Computed values

aluminum, vanadium substitutional | DFT-PBEsol | local moment on the solute: 0.0 μB | change in the total moment from the defect: 0.0 μB
nickel, rhodium substitutional | RPBE | local moment on the solute: 0.6 μB | change in the total moment from the defect: 0.2 μB
face-centered cubic cobalt, magnesium substitutional | RPBE | local moment on the solute: -0.1 μB | change in the total moment from the defect: -2.8 μB
gold, tungsten substitutional | RPBE | local moment on the solute: 1.3 μB | change in the total moment from the defect: 2.1 μB
Ag (Fm-3m), Fe on Ag's site | DFT-r2SCAN (remark: a doubtful electronic state) | local moment on the solute: 3.1 μB | change in the total moment from the defect: 3.1 μB
copper, manganese substitutional | RPBE | local moment on the solute: 3.7 μB | change in the total moment from the defect: 4.1 μB
rhodium, cobalt substitutional | DFT-PBEsol | local moment on the solute: 1.6 μB | change in the total moment from the defect: 2.1 μB